Calculated properties

Calculations on BN (Fmm2) with rev-vdW-DF2 yield an energy relative to the P-6m2 structure of 2.34 meV/atom.
Calculations on Li2FeNiF6 (P-1) with DFT-r2SCAN yield a magnetic moment of 0.20 μB per atom.
Calculations on TaVN2 (P-6m2) (at 3 GPa) with SCAN yield a volume of 9.6 Å³ per atom.
With rev-vdW-DF2, we obtain for MoSSe (P-6m2) (uniaxially strained by +3% along [11-20]) an electron effective mass of 0.62 electron masses.